Fe2MgO5 [Cmcm] by r2SCAN+U -> mean Mg on-site force constant 165 N/m, mean Fe on-site force constant 337 N/m, mean O on-site force constant 191 N/m
Y3ScS6 [R-3] by r²SCAN -> mean Y on-site force constant 134 N/m, mean Sc on-site force constant 135 N/m, mean S on-site force constant 112 N/m
Mg3P2 [P4_2/nmc] by r²SCAN -> mean Mg on-site force constant 93 N/m, mean P on-site force constant 134 N/m
La2Se3 [P2_1/m] by r2SCAN+rVV10 -> mean La on-site force constant 111 N/m, mean Se on-site force constant 83 N/m
CrRh3 [Pm-3m] by r²SCAN -> mean Cr on-site force constant 131 N/m, mean Rh on-site force constant 187 N/m
MnNi2O24P6Ti3 [R3] by r2SCAN+U -> mean Ni on-site force constant 130 N/m, mean Mn on-site force constant 193 N/m, mean Ti on-site force constant 410 N/m, mean P on-site force constant 982 N/m, mean O on-site force constant 350 N/m
AsAuBa2 [Fm-3m] by r2SCAN+rVV10 -> mean Ba on-site force constant 52 N/m, mean Au on-site force constant 27 N/m, mean As on-site force constant 54 N/m
inverse spinel CuFe2O4 [Imma] by r2SCAN+U -> mean Cu on-site force constant 206 N/m, mean Fe on-site force constant 262 N/m, mean O on-site force constant 196 N/m